Ba2CuGa7 [P-4m2] by DFT (r2SCAN) => free-carrier plasma energy without interband screening 4.03 eV, minimum unscreened plasma energy over polarizations 2.93 eV, ħω of the lowest plasmon 12.02 eV, negative of the ratio of the real to the imaginary part of the permittivity at 633 nm 0.04, solar absorptance at zero transmittance 39 %, luminous transmittance of a 10 nm thick film 20 %
Tl3ThCl7 [Cm] by r2SCAN+rVV10 => energy separation ΔE to the next valence band 0.00 eV
KSb [P2_12_12_1] by r2SCAN+rVV10 => average Bader volume per K atom 24.4 Å^3, average Bader volume per Sb atom 51.7 Å^3
PdRuTe4 [P2_1/c] by DFT (r2SCAN) => ε_1 at 633 nm 6.7, ε″(633 nm) 18
Mn2SnS4 [P2/m] by DFT (r2SCAN) => plasma energy ħω_p 2.11 eV, root-mean-square Fermi velocity 4.21 ×10⁵ m/s, ρ_0λ product 52.9 ×10⁻¹⁶ Ω m², minimum plasma frequency 1.91 eV, ω_p,max 2.22 eV, resistivity–mean free path product along the best axis 47.0 ×10⁻¹⁶ Ω m²
Rb2NaMgF6 [Fm-3m] by DFT (r2SCAN) => electric field gradient V_zz at Rb 0.00 ×10²¹ V/m², electric field gradient V_zz at Na 0.00 ×10²¹ V/m², electric field gradient V_zz at Mg 0.00 ×10²¹ V/m², electric field gradient V_zz at F -2.15 ×10²¹ V/m², EFG asymmetry parameter η at the F site 0.00
MgAuGa2 [Cmcm] by DFT (r2SCAN) => interband ε_2 at 3 eV 19, interband ε_2 at 5 eV 3.6
Ti3ZnC [C2/m] by DFT (r2SCAN) => Ti 3d PDOS at E_F (states/eV/Ti atom) 0.76, Zn 3d PDOS at E_F (states/eV/Zn atom) 0.014, C 2p PDOS at E_F (states/eV/C atom) 0.061
CuZrF6 [I4/mmm] by r2SCAN+U => nearest-neighbour Cu–F distance 1.89 Å, nearest-neighbour Zr–F distance 2.00 Å
Cs3GaS3 [C2/m] by r2SCAN+rVV10 => electric field gradient V_zz at Ga 6.05 ×10²¹ V/m², EFG asymmetry parameter η at the Ga site 0.52, Ga NQCC (absolute value) 25.0 MHz, highest nuclear quadrupole resonance frequency of gallium 13.1 MHz
Sr2Ag12Ga5 [R-3m] by DFT (r2SCAN) => average Bader volume per Sr atom 19.4 Å^3, average Bader volume per Ag atom 20.3 Å^3, average Bader volume per Ga atom 17.1 Å^3
ZrTa2Se6 [C2/m] by r2SCAN+rVV10 (remark: metallic, and in good metals electrons carry most of the heat) => bulk-to-shear modulus ratio 1.46, longitudinal wave velocity 3.25 km/s, S-wave velocity V_S 1.95 km/s, mean sound speed 2.15 km/s, Debye temperature 225 K, κ_L,min 0.49 W/mK